Computed values

Q: What does the study of adsorption in HSE06 (starting from r2SCAN's structures) give for the RhAl4F15 (11-20) surface [R-3c]?
A: The adsorption energy of CO by HSE06 is -2.39 eV.

Q: What does the study of adsorption in HSE06 (starting from r2SCAN's structures) give for the BeCu2SiSe2S2 (30-1) surface [C2] (slab: large)?
A: The adsorption energy of CO by HSE06 is -0.57 eV.

Q: What does the study of adsorption in HSE06 (starting from r2SCAN+rVV10's structures) give for the SnPtS (010) surface [Pca21] (slab: large)?
A: The adsorption energy of CO by HSE06 is -0.92 eV.

Q: What does the study of adsorption in HSE06 (starting from r2SCAN's structures) give for the ZnCu2SiSe2S2 (100) surface [C2] (slab: large)?
A: The adsorption energy of CO by HSE06 is -0.57 eV.

Task: estimate the the study of adsorption in HSE06 (starting from r2SCAN's structures) result for the (100) surface of Ag2CdSiSe2S2 [C2].
Answer: adsorption energy of CO by HSE06 -0.17 eV

Task: estimate the the study of adsorption in HSE06 (starting from r2SCAN+rVV10's structures) result for the HfInAgS4 (112) surface [P4122].
Answer: adsorption energy of CO by HSE06 -0.58 eV

Q: What does the study of adsorption in HSE06 (starting from r2SCAN+D4's structures) give for the Al3Ag5F14 (001) surface [P4/mnc] (slab: large)?
A: The adsorption energy of CO by HSE06 is -0.69 eV.

Task: estimate the the study of adsorption in HSE06 (starting from r2SCAN's structures) result for the SrBaLi2P2 (010) surface [Pnnm] (slab: large).
Answer: adsorption energy of CO by HSE06 -0.54 eV